First-principles data

- rhombohedral Zr-Fe-Al compound Zr$_2$FeAl$_3$ [R$\bar{3}$m, rhombohedral], neutral Al-on-Zr antisite (AlZr), 24 atoms per supercell, pure elements as reference: DFT (PBEsol) E$_f$ 0.82 eV
- tetragonal CaLa$_2$CSn [P4/mmm, tetragonal], neutral N interstitial (N$_{i}$), 30 atoms per supercell, pure elements as reference: DFT-LDA (remark: doubtful: it includes the strain energy of another functional's geometry) E$_f$ -1.13 eV
- monoclinic PtSnS$_3$Te [Cm, monoclinic], neutral S vacancy (VS) (site 3 of 6), 24 atoms per supercell, pure elements as reference: r2SCAN+D3(BJ) E$_f$ 2.11 eV
- Li4Mg2SiGe [Cmm2], neutral Mg vacancy (site 3 of 3), 32-atom cell, from the pure elements: DFT (PBEsol) (remark: doubtful) E$_f$ 0.39 eV
- rhombohedral LaB$_2$C [R$\bar{3}$m, rhombohedral], neutral C-on-B antisite (CB), 48 atoms per supercell, pure elements as reference: PET-OMAD-S (machine-learned potential) E$_f$ 0.55 eV
- tetragonal La-Ir-Rh-Ga compound La$_2$IrRh$_3$Ga$_4$ [P$\bar{4}$m2, tetragonal], neutral N interstitial (N$_{i}$), 30 atoms per supercell, pure elements as reference: PET-MAD-S 1.6 (machine-learned potential) E$_f$ 0.41 eV
- tetragonal calcium silver silicide (CaAg$_2$Si$_2$) [I4/mmm, tetragonal], neutral Ca vacancy (VCa), 25 atoms per supercell, pure elements as reference: DFT (PBEsol) E$_f$ 3.84 eV
- tetragonal lanthanum platinum germanide (La$_8$PtGe$_5$) [I$\bar{4}$, tetragonal], neutral Ge vacancy (VGe) (site 2 of 2), 28 atoms per supercell, pure elements as reference: DFT (r2SCAN) E$_f$ 2.63 eV
- monoclinic HgCu$_2$Br$_3$I [Cm, monoclinic], neutral Br vacancy (VBr) (site 1 of 2), 35 atoms per supercell, pure elements as reference: DFT (PBEsol) E$_f$ 1.73 eV
- orthorhombic Zn$_2$Fe$_2$OTe$_3$ [P222$_1$, orthorhombic], neutral O vacancy (VO), 32 atoms per supercell, pure elements as reference: DFT (PBEsol) E$_f$ 2.51 eV
- monoclinic cesium rubidium potassium chloride (CsRbK$_2$Cl$_4$) [P2/m, monoclinic], neutral Cl vacancy (VCl) (next to 1 Cs, 3 K and 2 Rb), 32 atoms per supercell, pure elements as reference: DFT (r2SCAN) E$_f$ 4.80 eV
- monoclinic Hg$_5$CdSe$_2$Te$_4$ [Cm, monoclinic], neutral Se self-interstitial (Se$_{i}$), 36 atoms per supercell, pure elements as reference: DFT-LDA (remark: doubtful: it includes the strain energy of another functional's geometry) E$_f$ 1.14 eV
- trigonal Zr$_3$HfS$_7$Se [P3m1, trigonal], neutral Zr vacancy (VZr) (site 1 of 3), 36 atoms per supercell, pure elements as reference: HSE06+D3(BJ) (remark: doubtful: it includes the strain energy of another functional's geometry) E$_f$ 7.71 eV
- V6PtGa [Pm-3], neutral Ga vacancy, 32-atom cell, from the pure elements: DFT (PBEsol) E$_f$ 3.91 eV
- hexagonal Sr-Mg-Cu compound SrMgCu$_2$ [P6$_3$/mmc, hexagonal], neutral Cu-on-Mg antisite (CuMg), 32 atoms per supercell, pure elements as reference: PET-OMat-S (machine-learned potential) E$_f$ 0.17 eV
- trigonal yttrium scandium indium nitride (Y$_3$Sc$_2$InN$_6$) [P$\bar{3}$m1, trigonal], neutral Y-on-Sc antisite (YSc), 36 atoms per supercell, pure elements as reference: DFT (PBEsol) E$_f$ 0.30 eV
- trigonal titanium niobium tungsten nitride (TiNbWN$_3$) [P3m1, trigonal], neutral Nb-on-Ti antisite (NbTi), 24 atoms per supercell, pure elements as reference: WC (remark: doubtful: it includes the strain energy of another functional's geometry) E$_f$ 0.88 eV
- hexagonal Rh$_6$SrGe$_3$Si [P$\bar{6}$m2, hexagonal], neutral Rh vacancy (VRh) (5-fold site), 33 atoms per supercell, pure elements as reference: SevenNet-l3i5 (machine-learned potential) E$_f$ 1.42 eV
- orthorhombic Al$_7$P$_2$As$_5$ [Imm2, orthorhombic], neutral P-on-As antisite (PAs) (site 1 of 3), 28 atoms per supercell, pure elements as reference: r2SCAN+D4 E$_f$ -0.23 eV
- rhombohedral ordered Si$_{0.5}$Ge$_{0.5}$ [R3, rhombohedral], neutral H interstitial (H$_{i}$), 48-atom host supercell, Si-rich regime: MS-PBEl (remark: doubtful: it includes the strain energy of another functional's geometry) E$_f$ 1.46 eV
- monoclinic yttrium gallium tin germanide (Y$_2$GaSnGe) [P2$_1$/m, monoclinic], neutral Y vacancy (VY), 30 atoms per supercell, pure elements as reference: hybrid DFT (HSE06) (remark: doubtful: it includes the strain energy of another functional's geometry) E$_f$ 3.91 eV
- cubic Ir-Cu compound IrCu$_7$ [Fm$\bar{3}$m, cubic], neutral C interstitial (C$_{i}$), 32-atom host supercell, Cu-rich regime: PET-MAD-S 1.6 (machine-learned potential) E$_f$ 1.52 eV
- monoclinic Ge$_2$Si$_9$C [Cm, monoclinic], neutral Ge self-interstitial (Ge$_{i}$), 36 atoms per supercell, pure elements as reference: optB88-vdW (remark: doubtful: it includes the strain energy of another functional's geometry) E$_f$ 4.36 eV
- trigonal CuAgIrY$_3$Mg$_3$ [P3, trigonal], neutral Cu-on-Mg antisite (CuMg), 27 atoms per supercell, pure elements as reference: vdW-DF-C09 (remark: doubtful: it includes the strain energy of another functional's geometry) E$_f$ 0.52 eV
- tetragonal Pd-Ni-Cu compound Pd$_6$NiCu [P4/mmm, tetragonal], neutral Ni-on-Pd antisite (NiPd) (next to 2 Cu, 2 Ni and 8 Pd), 32 atoms per supercell, pure elements as reference: DFT (r2SCAN) (remark: doubtful: the cells may be in different spin or electronic states, so their differences needn't come from the stated change) E$_f$ -0.12 eV
- hexagonal Ag-Zn-In compound Ag$_3$Zn$_3$In [P6$_3$/m, hexagonal], neutral In-on-Zn antisite (InZn), 28 atoms per supercell, pure elements as reference: DFT (r2SCAN) E$_f$ 0.30 eV
- MgTi3C [Pm-3m], neutral C vacancy, 40-atom cell, from the pure elements: DFT-LDA (remark: doubtful: it includes the strain energy of another functional's geometry) E$_f$ 3.00 eV
- cubic Sc-Hf-Ir-Co compound ScHfIrCo [F$\bar{4}$3m, cubic], neutral He interstitial (He$_{i}$), 32 atoms per supercell, pure elements as reference: DFT (r2SCAN) E$_f$ 4.08 eV
- orthorhombic B$_8$N$_3$P$_4$As [Pmm2, orthorhombic], neutral B-on-As antisite (BAs), 64 atoms per supercell, pure elements as reference: r2SCAN+SOC E$_f$ 0.20 eV
- Y2Ge2Bi [P4/mbm], neutral Ge vacancy, 30-atom cell, from the pure elements: DFT (PBEsol) E$_f$ 0.93 eV
- rhombohedral ordered Ga$_{0.375}$Al$_{0.625}$Sb [R3m, rhombohedral], neutral Sb self-interstitial (Sb$_{i}$), 48 atoms per supercell, pure elements as reference: PET-MAD-S 1.6 (machine-learned potential) E$_f$ 3.57 eV
- tetragonal cobalt nickel selenide (Co$_5$NiSe$_8$) [I$\bar{4}$m2, tetragonal], neutral Co vacancy (VCo) (6-fold site), 28 atoms per supercell, pure elements as reference: hybrid DFT (HSE06) (remark: doubtful: it includes the strain energy of another functional's geometry) E$_f$ 1.80 eV